Calculated properties

(001)-oriented anatase TiO₂/SiO₂ superlattice, space group C2, fully relaxed cell, 3/1 cation-plane repeat / r²SCAN+rVV10 (remark: not checked against measurements) / ECoN(Si): 5.8 / largest deviation of Si from its ideal lattice site: 0.09 Å / largest deviation of O from its ideal lattice site: 0.47 Å
HfO₂ (polar orthorhombic Pca2₁) doped with Ca on 3.12% of the cation sublattice and charge-balanced by vacancies on 1.56% of O sites, (111) thin film under -3% epitaxial strain, equal biaxial, one Hf₃₁CaO₆₃ SQS supercell, single-domain, Cartesian 1 along the longest lattice vector of the polar cell, 3 along +P with fluorite as the zero of polarization / DFT (LDA) (remark: not checked against measurements) / C44: 93 GPa / C55: 98 GPa / C66: 137 GPa
a single Ru adatom on W(110) with Cr in a quarter of its top layer / RPBE (remark: not checked against measurements; the slab's magnetism may be an artefact; the added element's arrangement is assumed) / lowest hopping diffusion barrier: 0.927 eV
GaN, Ag-on-Ga substitution, total spin moment of 1 μB in the -1 charge state and 0 μB in the -2 charge state, with a metastable structure in the -1 charge state / hybrid DFT (HSE06) (remark: such values missed their lab check) / free-to-bound emission linewidth at 0 K (electron capture in charge state -1): 0.40 eV
α-cristobalite SiO₂(101) with 4.9 Q³ silanols/nm², C atom (in C8H12HfNO2; bonded to H and 2 O) of the adsorbed product of the step O-Hf(C5H5)(NMe2)2* + HCOOH → O-Hf(C5H5)(NMe2)(O2CH)* + HNMe2 (earlier: HfCp(NMe2)3 binds at O-H and loses NMe2 as HNMe2), adsorbate coverage of 0.61 per nm² / HSE06 ΔSCF on r²SCAN+rVV10 geometries (remark: its lab check passed, but had no case like this; the product may have lower forms; less sure, as electrons probably drifted into a level that the hole pulls down) / C 1s XPS binding energy referred to the vacuum level of the surface before adsorption and calibrated to a single measured peak: 294.70 eV
Se-site Co in free-standing 2H-WSe₂ single layer / hybrid DFT (HSE06) / lowest-energy charge state for a mid-gap Fermi level: 0.00 e / maximum stable charge state: 1 e / lowest accessible stable charge state q: -1 e
the reaction CH3NH2* → CH3NH* + H* on Al/Sc-terminated Al3Sc(111) / harmonic transition-state theory on rev-vdW-DF2 (remark: this method missed its lab check on barriers) / 200 °C forward rate constant, log10(k/s⁻¹): 3.1 / 300 °C forward rate constant, log10(k/s⁻¹): 4.9 / 400 °C forward rate constant, log10(k/s⁻¹): 6.2 / log10(k_rev/s⁻¹) at 300 °C, per site at unit coverages: 1.4 / log10 of the probability of reaction per surface impingement from the gas at 300 °C: -1.7
TiN(111), with a full layer of O in the places of the next N, and H on one O in three, surface Ti atom (bonded to 3 O, and to O and C of the adsorbate; 0.7 Å above the adsorbate-free surface's top heavy atom) beside intact adsorbed hexafluoroacetylacetone (enol), coverage 1.08 per nm² / RPBE ΔSCF on r²SCAN+rVV10 geometries (remark: its lab check passed, but had no case like this; an idealized termination; a bond of the surface opens) / Ti 2p3/2 binding energy shift relative to the substrate peak: 0.70 eV
Ru(0001) surface with a monolayer of hydrogen adsorbed at fcc hollow sites, N atom (in C11H24HfN3, which has no bond to the surface; bonded to 2 C and Hf; one of 2 alike) of reacted HfCp(NMe2)3 (turned into C11H24HfN3 (with H from the slab, with no bond to the surface)), adsorbate coverage of 0.99 per nm² / PBEsol ΔSCF on r²SCAN+rVV10 geometries (remark: not checked against measurements; other products may be lower; the hole is probably overscreened in this small cell; a charge-transfer final state, so the main line may lie higher) / ΔBE(N 1s) vs. N bonded to 2 C and Hf in HfCp(NMe2)3(g) (adsorbate-free surface work function added): 1.13 eV
Al₃Ni (Pnma), C in an interstitial position / PBEsol + defect scattering theory (remark: not checked against measurements) / average residual resistivity per at.% over crystal directions, dilute limit: 34.4 μΩ cm per at.%
Al₂O₃ film on the Al₀.₂₅Ga₀.₇₅N(0001) substrate, O atom (bonded to 3 Al at 1.73 to 1.89 Å; 2.7 Å from the defect's centre; 5.2 Å into the amorphous Al2O3 from the interface at the Ga face (0001) of Al0.25Ga0.75N) at an O vacancy (charge +2; 3.2 Å into the amorphous Al2O3 from the interface at the N face (000-1) of Al0.25Ga0.75N) in a stack / PBEsol ΔSCF on HSE06 geometries (remark: atoms' shifts narrowly missed their lab check; one small model of the interface; the glass has partly ordered; includes a wider rearrangement of the stack; atoms move off their sites) / oxygen 1s binding energy minus its average over the interior of the amorphous Al₂O₃ lacking the defect: 1.45 eV / initial-state term of the O 1s XPS chemical shift, measured from the mean peak position within the amorphous Al₂O₃ layer of the model without the defect: 1.28 eV / screening contribution to the O 1s binding-energy shift with respect to the average inside the a-Al₂O₃ without the defect: 0.17 eV
c-In₂O₃, Cr-on-In substitution, charge +1, spin 1, on the In site with 6 O at a mean 2.19 Å, about C2 symmetry, nucleus: In with 6 O at 2.12 to 2.32 Å, 3.82 Å from the atom with the most spin, mean of 2 alike / hybrid DFT (HSE06) (remark: the isotropic part lacks core polarization) / Fermi contact hyperfine parameter a of ¹¹⁵In: 12.8 MHz / ¹¹⁵In anisotropic HF coupling A_aniso (A∥ = A_iso + 2A_aniso): 0.63 MHz
MoO₂Cl₂ precursor or reactant on a fluorinated hexagonal wurtzite ZnO(10-10) surface with 11.9 fluorine atoms per nm², coverage 0.75 per nm², reacted: split into MoO2Cl (on F, O and Zn) and Cl (on Zn), 1 Mo-Cl bond opened / ωB97M-V//r²SCAN+rVV10 (remark: not checked against measurements; the surface is metastable, as it has a lower form; other products may be lower) / reactive adsorption energy relative to the gas-phase molecule (negative = exothermic): -1.71 eV
Ru_W in a-W₂N, sample mean, one value per site / DFT (r2SCAN) (remark: a learned potential made the glass) / atoms-in-molecules (AIM) charge on Ru: -0.54 e / atomic volume of Ru from Bader analysis: 16.4 Å3 / magnetic moment of the ruthenium atom, m(Ru): 0.0 Bohr magnetons / minimum interatomic distance to Ru: 2.40 Å
two-atom system of uncharged Rb and Ta in free space, Φ = V/V_C, with V_C the bare-nucleus Coulomb repulsion, lowest electronic state found / scalar-relativistic r²SCAN (remark: not checked against measurements; lacks spin-orbit coupling, which matters here) / ratio of the interatomic potential to the unscreened nuclear Coulomb repulsion at 1.8 Å: 0.000400 / ratio of the interatomic potential to the unscreened nuclear Coulomb repulsion at 2 Å: 0.000198 / ratio of the interatomic potential to the unscreened nuclear Coulomb repulsion at 2.2 Å: 9.51e-05 / ratio of the interatomic potential to the unscreened nuclear Coulomb repulsion at 2.4 Å: 3e-05 / ratio of the interatomic potential to the unscreened nuclear Coulomb repulsion at 2.6 Å: -1.32e-05 / ratio of the interatomic potential to the unscreened nuclear Coulomb repulsion at 2.8 Å: -4.15e-05
gaseous Si(NH2)2, name: diamidosilicon / r²SCAN-D4//ωB97X-D3(BJ) (remark: not checked against measurements) / IE_v: 8.53 eV / first adiabatic ionization energy: 7.97 eV